First-principles data

Q: What does r2SCAN+rVV10 give for the reaction Si3H8(g) → Si3H7* + H* (dissociative adsorption) at the two atoms of one dimer (bare Si and bare Si) on silicon (001)-2x1 passivated with hydrogen except at the sites involved (lateral cell size 2.36 nm²)?
A: The length of the new Si-Si bond in the product is 2.34 Å and the d_H–Si (newly formed bond, final state) is 1.49 Å.